Calculated properties

| formula | space group | theory | remark | formation energy referenced to the R-3m phases of YAuO2 and YAuS2 [meV per atom] |
|---|---|---|---|---|
| Y2Au2S3O | Pm | DFT (PBEsol) | doubtful: the cell and its end members may not have kept one structure | 60.28 |
| Y2Au2SO3 | Pm | DFT (PBEsol) | doubtful: the cell and its end members may not have kept one structure | 78.64 |